First-principles data

Rb2CrH5 (P4/mmm); rev-vdW-DF2 (remark: not the ground state); largest on-site spin moment: 2.881 μ_B